Simulation summary

Calculations on a 2D sheet of Al$_7$GaTe$_2$Se$_2$S$_4$ with PBEsol (remark: doubtful: it includes the strain energy of another functional's geometry) yield an energy of mixing from Al4TeSeS2 and Ga4TeSeS2 as such sheets of -9.771 meV/atom.